Calculated properties

AlNi in Pm3̄m, dissolved Pt, Δμi ≤ 0 and vacancy E_f ≥ 0 as the only bounds on the rich limits, no limits from other compounds by RPBE on r²SCAN geometries (remark: the same calculation in r2SCAN missed its lab check) -> Ni-rich equilibrium activation enthalpy of diffusion via V_Ni, with its most stable site as the zero of energy 3.67 eV, equilibrium activation energy Q for diffusion via Ni vacancies in the Al-rich limit, measured from its lowest-energy site 2.53 eV
NiSi in Pnma, dissolved Cu, Δμi ≤ 0 and vacancy E_f ≥ 0 as the only bounds on the rich limits, no limits from other compounds by DFT-r2SCAN (remark: this method missed its lab check) -> Ni-rich equilibrium activation enthalpy of diffusion via V_Ni, with its most stable site as the zero of energy 5.66 eV, equilibrium activation energy Q for diffusion via Si vacancies in the Ni-rich limit, measured from its lowest-energy site 1.96 eV, equilibrium activation energy Q for diffusion via Ni vacancies in the Si-rich limit, measured from its lowest-energy site 3.42 eV, Si-rich equilibrium activation enthalpy of diffusion via V_Si, with its most stable site as the zero of energy 3.50 eV